{"formula": "RuCuGa2", "sg": "P4/mmm, #123", "xc": "HSE06 hybrid DFT", "density of states N(E) averaged over approximately E_F ± 0.2 eV [states/eV per atom]": 0.282}
{"formula": "Nb2AuC", "sg": "R-3m", "case": "+1.5% biaxial strain in the (10-10) plane, other dimensions held", "xc": "HSE06 hybrid DFT", "density of states N(E) averaged over approximately E_F ± 0.2 eV [states/eV per atom]": 0.404, "average v_F [10⁵ m/s]": 5.837, "energy relative to the unstrained structure [meV atom⁻¹]": 9.785, "direction-averaged in-plane stress σ_ip (positive for tension) [GPa]": 6.722}
{"formula": "Ge3C", "sg": "R-3m, #166", "xc": "BEEF-vdW", "density of states N(E) averaged over approximately E_F ± 0.2 eV [states/eV per atom]": 0.109}
{"formula": "Mn2NiSi", "sg": "P4/mmm, #123", "xc": "optB86b-vdW", "density of states N(E) averaged over approximately E_F ± 0.2 eV [states/eV per atom]": 0.924, "average v_F [10⁵ m/s]": 2.268, "spin polarization ratio near the Fermi energy [%]": 2.21, "largest on-site spin moment [μ_B]": 1.810}
{"formula": "W2Ge", "sg": "P-3m1, #164", "xc": "DFT (PBEsol)", "density of states N(E) averaged over approximately E_F ± 0.2 eV [states/eV per atom]": 0.551, "average v_F [10⁵ m/s]": 5.677, "intraband plasma frequency ω_p (isotropic average) [eV]": 6.235, "unscreened plasma energy in the basal plane [eV]": 5.264, "ω_p ∥ c [eV]": 7.823, "ρ_0λ averaged over transport directions [10⁻¹⁶ Ω m²]": 9.356}
{"formula": "Y2Ni2Cu", "sg": "Immm", "xc": "PBEsol+SOC", "density of states N(E) averaged over approximately E_F ± 0.2 eV [states/eV per atom]": 0.604}
{"formula": "LiNi7", "sg": "Fm-3m, #225", "case": "on the lattice of PtNi7", "xc": "DFT (PBEsol)", "density of states N(E) averaged over approximately E_F ± 0.2 eV [states/eV per atom]": 1.201, "spin polarization ratio near the Fermi energy [%]": -67.87, "largest on-site spin moment [μ_B]": 0.591}
{"formula": "ordered Ca2Pd2Zn0.5Cd0.5", "sg": "C2/m, #12", "xc": "optB86b-vdW", "density of states N(E) averaged over approximately E_F ± 0.2 eV [states/eV per atom]": 0.415}
{"formula": "Ti4O5", "sg": "I4/m", "xc": "HSE06 hybrid DFT", "density of states N(E) averaged over approximately E_F ± 0.2 eV [states/eV per atom]": 0.301}
{"formula": "1T-niobium(IV) telluride", "case": "at 1 GPa", "xc": "LDA (VWN)", "density of states N(E) averaged over approximately E_F ± 0.2 eV [states/eV per atom]": 0.681, "average v_F [10⁵ m/s]": 4.313}
{"formula": "Nb3Se2Te4", "sg": "P3m1, #156", "xc": "rev-vdW-DF2", "density of states N(E) averaged over approximately E_F ± 0.2 eV [states/eV per atom]": 1.055}
{"formula": "Sc3AlC", "sg": "Cmmm, #65", "case": "on the lattice of Sc3AlO", "xc": "HSE06 hybrid DFT", "density of states N(E) averaged over approximately E_F ± 0.2 eV [states/eV per atom]": 0.365}